Computed values

Formula; Functional; Remark; Result
single Hf adatom on a free-standing h-BN monolayer containing a single N vacancy; rev-vdW-DF2 on r2SCAN+rVV10 geometries; "the same calculation in r2SCAN+rVV10 missed its lab check; the highest hop lies on one face, not in the crossing"; "energy relative to the free atom (at the transition state for passing through) -1.86 eV; energy relative to an adatom on the pristine sheet (at the transition state for passing through) -1.09 eV"
single Hf adatom on a free-standing pristine 1H-MoSe2 monolayer; RPBE on r2SCAN+rVV10 geometries; "the same calculation in r2SCAN+rVV10 missed its lab check; the top is a crossing of two electronic states; a lower path may be missing; the highest hop lies on one face, not in the crossing"; energy relative to the free atom (at the transition state for passing through) -1.15 eV
one Pt atom on free-standing monolayer 1T-PtSe2 with one Pt vacancy; rev-vdW-DF2 on r2SCAN+rVV10 geometries; the same calculation in r2SCAN+rVV10 missed its lab check; "energy relative to the free atom (at the transition state for passing through) -3.33 eV; energy relative to an adatom on the pristine sheet (at the transition state for passing through) 0.18 eV"
single Ru adatom on free-standing pristine monolayer 1H-MoS2 under 6% biaxial tensile strain; HSE06+rVV10 on r2SCAN+rVV10 geometries; "the same calculation in r2SCAN+rVV10 missed its lab check; may not be converged"; energy relative to the free atom (at the transition state for passing through) -2.91 eV
single Ga atom on freestanding 1T-PtS2 monolayer with one S vacancy in the top S layer; r2SCAN+rVV10; "this method missed its lab check; may not be converged"; "energy relative to the free atom (at the transition state for passing through) -1.52 eV; energy relative to bulk Ga (at the transition state for passing through) 1.51 eV; energy relative to an adatom on the pristine sheet (at the transition state for passing through) 0.28 eV"
one lithium atom on an unsupported GaSe monolayer with one selenium vacancy on the upper side; rev-vdW-DF2 on r2SCAN+rVV10 geometries; the same calculation in r2SCAN+rVV10 missed its lab check; "energy relative to the free atom (at the transition state for passing through) -0.99 eV; energy relative to an adatom on the pristine sheet (at the transition state for passing through) 0.22 eV"
one Hf atom on free-standing monolayer 1H-NbS2 with one S vacancy in the upper face; r2SCAN+rVV10 on rev-vdW-DF2 geometries; "this method missed its lab check; noisy, as this method makes the sheet falsely magnetic"; "energy relative to the free atom (at the transition state for passing through) -5.22 eV; energy relative to an adatom on the pristine sheet (at the transition state for passing through) 2.31 eV"
single Mg atom on a pristine 2D InSe sheet, one monolayer thick and freestanding; RPBE on r2SCAN+rVV10 geometries; "the same calculation in r2SCAN+rVV10 missed its lab check; may not be converged"; energy relative to the free atom (at the transition state for passing through) 1.14 eV
single Ti adatom on suspended single-layer 1H-MoS2 in which one vertical S pair is replaced by O; RPBE on r2SCAN+rVV10 geometries; the same calculation in r2SCAN+rVV10 missed its lab check; "energy relative to the free atom (at the transition state for passing through) -0.59 eV; energy relative to an adatom on the pristine sheet (at the transition state for passing through) 1.49 eV"
one Ir atom on free-standing pristine monolayer 1T-HfS2; r2SCAN+rVV10; "this method missed its lab check; may not be converged"; "energy relative to the free atom (at the transition state for passing through) -2.60 eV; energy relative to bulk Ir (at the transition state for passing through) 4.98 eV"
one Mo atom on a suspended 1H-MoS2 monolayer having a single upper-face S vacancy, with 2% biaxial tensile strain; r2SCAN+rVV10; "this method missed its lab check; the top is a crossing of two electronic states"; "energy relative to the free atom (at the transition state for passing through) -1.04 eV; energy relative to bulk Mo (at the transition state for passing through) 4.95 eV; energy relative to an adatom on the pristine sheet (at the transition state for passing through) 0.38 eV"
1H-TaS2 monolayer, free-standing, with one top-side S point vacancy and one Ga atom; RPBE on rev-vdW-DF2 geometries; the same calculation in r2SCAN+rVV10 missed its lab check; "energy relative to the free atom (at the transition state for passing through) 1.44 eV; energy relative to an adatom on the pristine sheet (at the transition state for passing through) 4.12 eV"